Formula	System	Functional	Remark	Result
amorphous InGaZnO₄ quenched at 270 K/ps	O atom (bonded to 1 In, 1 Ga and 2 Zn at 1.87 to 2.26 Å), defect-free, melt-quenched sample 2	LAK on r2SCAN geometries	such values missed their lab check; a learned potential made the glass; the sign means little, as η is near 1	¹⁷O quadrupolar coupling constant C_Q -1.23 MHz
a-InGaZnO (In:Ga:Zn = 1:3:2)	O atom (bonded to 1 In, 1 Ga and 2 Zn at 1.86 to 2.25 Å), defect-free, melt-quenched sample 1	HSE06 on r2SCAN geometries	such values missed their lab check; a learned potential made the glass	¹⁷O quadrupolar coupling constant C_Q 2.76 MHz
amorphous Ga-Zn oxide (Ga:Zn = 5:1)	O atom (bonded to 2 Ga and 1 Zn at 1.81 to 1.99 Å), defect-free, quenched sample 2	HSE06 on r2SCAN geometries	such values missed their lab check; a learned potential made the glass	¹⁷O quadrupolar coupling constant C_Q 5.77 MHz
a-InGaZnO (In:Ga:Zn = 1:3:6)	O atom (bonded to 1 In, 1 Ga and 2 Zn; 2.88 Å from the defect) at an O vacancy (charge 0; the missing O was bonded to 2 In, 1 Ga and 1 Zn; nearest metals Zn at 1.8 Å, In at 1.8 Å, Ga at 2.3 Å, In at 2.6 Å and Zn at 3.3 Å)	r2SCAN	such values missed their lab check; a learned potential made the glass; it may ionize in a larger cell	¹⁷O quadrupolar coupling constant C_Q -2.65 MHz; EFG asymmetry parameter η 0.77